First-principles data

When a 2-atom tin cluster adsorbed on the α-cristobalite SiO2(101) surface bearing 2.4 trimethylsiloxy and 2.4 OH groups per nm² (lowest-energy structure found, unreacted with the surface) is calculated with rev-vdW-DF2 (remark: the same calculation in r2SCAN+rVV10 missed its lab check; may include a change of the surface itself; an atom lies within the surface; the program warned about an electronic state), the binding energy per atom against free atoms (positive if bound) is 1.57 eV. When a 5-atom Sn cluster on bare Ge(100), with buckled dimers (p(2×2)) (lowest form found, unreacted with the surface) is calculated with DFT (PBEsol) (remark: the same calculation in r2SCAN+rVV10 missed its lab check; the program warned about an electronic state; the flat form isn't level), the binding energy per atom against free atoms (positive if bound) is 3.65 eV. We ran r2SCAN+rVV10 in VASP on a cluster of 4 Bi atoms on a WS2 monolayer (lowest-energy structure found, unreacted with the surface) (remark: this method missed its lab check) and found that its binding energy per atom against free atoms (positive if bound) is 2.12 eV.